{"formula": "cassiterite (SnO2)", "case": "Al_Sn", "xc": "DD-RSH-CAM", "aluminum displacement from the lattice site in the +3 charge state [Å]": 1.26}